First-principles data

compound  symmetry  system  functional  remark  result
pristine Ru(0001)  -  reaction MeSH → CH3S* + H* (MeSH = methanethiol), 1.01 nm² cell  RPBE//r2SCAN+rVV10  r2SCAN+rVV10 missed its lab check on barriers  surface reaction barrier starting from the adsorbed state 0.19 eV; ΔE‡ relative to the separated reactants -0.52 eV
methylated a-SiO<sub>2</sub> (SiOCH model) with 2.8 Si-CH<sub>3</sub> and 1.4 OH per nm²  -  2,2,6,6-tetramethyl-3,5-heptanedione (enol) adsorbed, 1.45 nm² cell  r2SCAN+rVV10  one patch of a glass that a learned potential made; the slab may have a lower form  adsorption-induced change in cell dipole moment, positive with the positive end outward 0.25 e Å; ΔE<sub>ZPE</sub> of adsorption 0.06 eV; harmonic entropy change of adsorption, ΔS<sub>ads</sub>(250 °C, 1 bar) -207 J/(mol K)
Pt  No. 225  substitutional Mn solute on the Pt site at a coherent (111) twin boundary  r²SCAN  this method missed its lab check  Δγ per 1% of sites (dilute random solution estimate) -1.9 mJ/m²
gas-phase reaction GeH3(NMe2) → GeH4 + MeN=CH2  -  -  PBE0-D3(BJ)  not checked against measurements  heat of reaction at 298 K (ΔH, negative if exothermic) 97.0 kJ/mol; entropy of reaction, ΔS<sub>rxn</sub> (T = 298 K, P = 1 bar) 141 J/(mol K)
non-crystalline Hf<sub>2</sub>Si<sub>2</sub>O<sub>5</sub>N<sub>2</sub>  -  reaction Hf-O + H2O → Hf-OH + H-O of one molecule with one Hf-O bond, lowest found in a search over such bonds  r2SCAN+rVV10  barely checked against measurements; a learned potential made the glass; probably about 0.2 eV too low, to judge by coupled cluster on molecules; the search is unsure in glasses with a metal; the attacked bond doesn't fully break  transition-state energy relative to the gas-phase molecule and pristine glass -1.05 eV
underdense amorphous InGaZnO<sub>4</sub> of density 5.53 g/cm³  -  O atom (neighbours In at 2.13 Å (which has 4 O), In at 2.21 Å (4 O), In at 2.28 Å (5 O), In at 2.29 Å (6 O); 3.08 Å from the defect) at an O vacancy (charge +1; the missing O was bonded to 4 In; nearest metals In at 2.2 Å, In at 2.3 Å, In at 2.5 Å, In at 2.5 Å and Ga at 3.5 Å)  LAK on r2SCAN geometries  a learned potential made the glass; this form is never the stable one in HSE06  N<sub>s</sub>↑ − N<sub>s</sub>↓ in the atom's PAW sphere 0.011 electrons; p-orbital spin population in the atom's PAW sphere 0.090 electrons
AlF<sub>2</sub>(ads) on RhAl(110) with Al/Rh termination  -  -  rev-vdW-DF2  this method missed its lab check  reaction energy of formation from solid aluminum, gaseous HF and gaseous H<sub>2</sub> -4.35 eV
amorphous HfO<sub>2</sub> with no terminating surface groups  -  inhibitor layer of (dimethylamino)trimethylsilane (bound by SiMe3(NMe2) → SiC3H9* + C2H6N*), 1.19 nm² cell  optB88-vdW//r2SCAN+rVV10  r2SCAN+rVV10 missed its lab check on layers' densities and losses; one more molecule would fit; one patch of a glass that a learned potential made; sensitive to the site  saturation coverage θ<sub>sat</sub> (filled until no sites remain or further molecules gain over 0.8 eV less than the first) 1.7 molecules per nm²
zincblende GaAs  No. 216  Zn interstitial, charge +2  HSE06  -  diagonal element of the isotropic on-site force-constant matrix of Zn 5.0 eV/Å²
Sc-doped rocksalt AlN with 25% of the cation sites substituted  -  stress-free, one quasi-random Al36Sc12N48 cell  HSE06 on r2SCAN+rVV10 geometries  this method missed its lab check  calculated E<sub>gap</sub> (counting any defect levels) 2.98 eV
rutile TiO2  P42/mnm  interstitial H next to interstitial H, charge +1, spin 1/2, about C1 symmetry, nucleus: Ti with 6 O at 1.87 to 2.03 Å, 2.87 Å from the atom with the most spin  DD-PBE0 on HSE06 geometries  this charge is never the stable one  atomic spin population (Voronoi partitioning) 0.103 electrons
gas-phase reaction [Lu(OH)3]2 → 2 Lu(OH)3  -  -  ωB97M(2)//PBE0-D3(BJ)  not checked against measurements  reaction enthalpy for dissociation at 298 K 296.7 kJ/mol